Computed values

crystal	space group	case	functional	calculated energy band gap [eV]	experiment
HfOCl2	Immm	-	HSE06	3.9	-
Ba3SeS2	P-3m1	-	HSE06	3.0	-
LaB3N4	P-6m2	-	HSE06	2.7	-
Sb(TeO3)F	P2_1	-	G0W0 with spin-orbit coupling	5.1	-
Li4CeSn2	R-3m	-	LDA	0.1	-
Tl5Ag(PO4)2	P1	-	G0W0 with spin-orbit coupling	3.1	-
CsNaS	P4/nmm	-	DD-r2SCANH with spin-orbit coupling	4.7	-
TlAlO2	Pnma	-	r2SCAN	3.1	-
Na2PbSnF6	R3	-	HSE06	4.9	-
Ba3PCl3	Pm-3m	-	r2SCAN	1.2	-
Na2SrHgSb2	Pmc21	-	r2SCAN+rVV10	0.1	-
SrAcTl2	Fm-3m	-	r2SCAN	0.0	-
ordered LiCd0.75Zn0.25P	P-43m	-	HSE06	1.6	-
ZnTe	-	start: PBE	GW (G₀W₀@PBE)	2.4	band gap 2.26 eV (cubic, 300 K)
KGe5P7	Pmc21	-	HSE06	2.1	-
CsNb2HO5	I4_1md	-	HSE06	4.1	-
Be7NbO9F	C2	-	r2SCAN	2.6	-
Hg3Ga2S2Br4	C2/m	-	r2SCAN+rVV10	2.6	-
TlLaSe2	P6_3/mmc	-	HSE06	2.1	-
NbSiSb	P4/nmm	-	HSE06	0.0	-
LiAlTe2	I-42d	-	HSE06	3.1	-
CaTh2Co2	R-3m	-	r2SCAN	0.0	-
defect chalcopyrite CdGa2Te4	-	-	DD-RSH-CAM with spin-orbit coupling	1.9	-
HfCu2Zn	Fm-3m	-	r2SCAN	0.0	-
ordered PaAs0.5P0.5	R-3m	-	r2SCAN	0.0	-
CaSnP2Se6	R3	-	DD-r2SCANH with spin-orbit coupling	2.4	-
Cs2CaSnO4	Pnma	-	DD-r2SCANH with spin-orbit coupling	6.0	-
LiBaCoH6	Cm	-	HSE06	4.3	-
Pt4Zn3Al	I4/mmm	-	r2SCAN	0.0	-
Pb2Ge10Te11I2	R-3m	no spin	r2SCAN+rVV10	0.3	-
AcRu3Si2	P6/mmm	-	r2SCAN	0.0	-
TlBO3	R-3c	-	HSE06	2.2	-